DFT results

| Formula | Symmetry | System | Theory | Result |
|---|---|---|---|---|
| WMo3S2Se6 | Pm | neutral S vacancy (VS) (next to 1 Mo and 2 W), 24-atom supercell | HSE06 hybrid DFT | theoretical widest band gap in the vicinity of the Fermi level 0.834 eV; theoretical HOMO-LUMO gap 0.834 eV |
| TlZnCl3 | C2/m | neutral Tl vacancy, 30-atom cell | HSE06 hybrid DFT | theoretical widest band gap in the vicinity of the Fermi level 3.987 eV; theoretical HOMO-LUMO gap 0.869 eV; net magnetic moment of the simulation cell (spin only) 1 μB; largest atomic spin magnetic moment 0.342 μB |